Simulation summary

Compound & Case & Functional & min. d(F–Pt), adsorbate F to surface Pt [angstrom] \\
\hline
F2 adsorbed on the clean Pt(111) surface & coverage 0.94 per nm², reacted: split into 2 × F (on Pt), 1 F-F bond opened & rev-vdW-DF2 & 1.96 \\